Computed values

Task: estimate the r²SCAN result for Cs2LiVO4 [Cmc21] (at 300 K).
Answer: κph 1.0 W/m·K, κL (isotopically pure) 1.0 W/m·K, κL at 100 nm grain size 0.90 W/m·K, lattice thermal diffusivity αL 0.60 mm²/s, ρc_v 1.73 MJ/(m³ K) and heat-capacity-weighted phonon–phonon linewidth in per cent of frequency 5.3

Task: estimate the r²SCAN result for magnesium metaborate [Pbcn, no. 60].
Answer: rms vibrational amplitude of O in the a direction at 298 K 0.092 Å, RMS atomic displacement (O, b axis, 298 K) 0.086 Å and root-mean-square displacement of oxygen along the c axis at 298 K 0.114 Å

Q: What does r²SCAN give for MgGeB2O6 [C2/c, no. 15]?
A: The highest phonon frequency ω_max is 1252 cm⁻¹, the frequency of the highest longitudinal optical (LO) mode at the Γ point is 1238 cm⁻¹, the phonon band centre is 565 cm⁻¹, the ΘD from the first moment of the phonon DOS is 1083 K, the widest phononic band gap is 0 cm⁻¹ and the energy of zero-point lattice vibrations is 105.0 meV/atom.

Q: What does r²SCAN give for BaSi(BO3)2 [R-3, no. 148] (at 300 K)?
A: The lattice thermal conductivity (κl) along [100] is 10 W/m·K, the b-direction phonon thermal conductivity kph is 10 W/m·K and the κL along c is 3.0 W/m·K.

Task: estimate the r²SCAN+rVV10 result for Ag2HgGeTe4 [I-4, no. 82].
Answer: root-mean-square displacement of tellurium along the c axis at 298 K 0.153 Å and u_rms of Te perpendicular to c at 298 K 0.147 Å

Q: What does HSE06 with spin–orbit coupling give for holes in Ca3V2O8 [R-3m]?
A: The Seebeck coefficient S at T = 600 K and doping concentration 1e+18 cm⁻³ is 756 uV/K, the Seebeck coefficient S at T = 600 K and doping concentration 1e+19 cm⁻³ is 557 uV/K, the Seebeck coefficient S at T = 600 K and doping concentration 1e+20 cm⁻³ is 361 uV/K and the Seebeck coefficient S at T = 600 K and doping concentration 1e+21 cm⁻³ is 184 uV/K.

Task: estimate the HSE06 with spin–orbit coupling result for holes in CdZnS2 [I-42d].
Answer: Seebeck coefficient S at T = 300 K and doping concentration 1e+18 cm⁻³ 562 uV/K, Seebeck coefficient S at T = 300 K and doping concentration 1e+19 cm⁻³ 366 uV/K, Seebeck coefficient S at T = 300 K and doping concentration 1e+20 cm⁻³ 192 uV/K and Seebeck coefficient S at T = 300 K and doping concentration 1e+21 cm⁻³ 67 uV/K

Q: What does HSE06 with spin–orbit coupling give for conduction-band electrons in Ba2LaInO5 [Cmc21, no. 36]?
A: The Seebeck coefficient S at T = 600 K and doping concentration 1e+18 cm⁻³ is -470 uV/K, the Seebeck coefficient S at T = 600 K and doping concentration 1e+19 cm⁻³ is -275 uV/K and the Seebeck coefficient S at T = 600 K and doping concentration 1e+20 cm⁻³ is -109 uV/K.

Q: What does r²SCAN give for La3CuSiSe7 [P63, no. 173]?
A: The powder SHG coefficient is 5.23 pm/V, the largest second-harmonic generation d coefficient for all-parallel polarisations is 6.09 pm/V and the Miller δ is 0.018 pm/V.

Q: What does r²SCAN+rVV10 give for ordered W0.25Mo0.75Se2 [P-6m2, no. 187]?
A: The percent change in lattice parameter a per 1% change in volume is 0.12 and the per cent change in c-axis length for a unit-cell volume change of 1 per cent is 0.76.

Q: What does HSE06 with spin–orbit coupling give for conduction-band electrons in scheelite-type lutetium orthovanadate?
A: The Seebeck coefficient S at T = 600 K and doping concentration 1e+18 cm⁻³ is -722 uV/K, the Seebeck coefficient S at T = 600 K and doping concentration 1e+19 cm⁻³ is -524 uV/K, the Seebeck coefficient S at T = 600 K and doping concentration 1e+20 cm⁻³ is -328 uV/K and the Seebeck coefficient S at T = 600 K and doping concentration 1e+21 cm⁻³ is -159 uV/K.

Task: estimate the r²SCAN result for SrAg2Ta2O7 [Immm, no. 71] (remark: without LO-TO splitting).
Answer: highest Γ-point phonon frequency 761 cm⁻¹